Crystal	Symmetry	System	Method	Substitutional energy [eV]
SrAuSi	P-6m2	Cd-on-Au substitution, substitution level 1/8	HSE	0.8
Y6Se2S3	C2/m	Hf substituting for Y (next to 6 S), 1 in 18	GGA-PBEsol	2.0
MgHg3Se2Te2	Pmm2	Sb substituting for Se (next to 4 Hg), 1 in 8	mBEEF	0.9
WNiP	P31m	As substituting for P (3-fold site), 1 in 9	GGA-PBEsol	1.4